With DFT-PBE, we obtain for B2 Lu1 Rh2 in #70 a net spin moment of 0.00 μ_B/atom.
Calculations on Ge2 Te3 in #146 with r2SCAN+rVV10 yield a net spin moment of 0.00 μ_B/atom.
Calculations on KSnCl3 in Pnma with r2SCAN+rVV10 yield a net spin moment of 0.00 μ_B/atom.
With DFT-r2SCAN, we obtain for KP2 in R-3m a net spin moment of 0.00 μ_B/atom.
Calculations on CuSiB6S2 in P-1 with r2SCAN+rVV10 yield a net spin moment of 0.00 μ_B/atom.
Calculations on Ir3 Si1 in #140 with DFT-r2SCAN yield a net spin moment of 0.00 μ_B/atom.
Calculations on Cl5 Fe1 Fr3 in #63 with r2SCAN+U+rVV10 yield a net spin moment of 0.00 μ_B/atom.
Calculations on Sc2Cr4Al3C3 in C2/m with DFT-r2SCAN yield a net spin moment of 0.00 μ_B/atom.
With r2SCAN+D4, we obtain for tetraphosphorus nonaoxide in #9 a net spin moment of 0.00 μ_B/atom.
With DFT-r2SCAN, we obtain for 2H-CuInO2 in P63/mmc a net spin moment of 0.00 μ_B/atom.
With r2SCAN+U, we obtain for LiCoFeF6 in P312 a net spin moment of 0.72 μ_B/atom.
Calculations on Li3YBi2 in P-3m1 with DFT-r2SCAN yield a net spin moment of 0.00 μ_B/atom.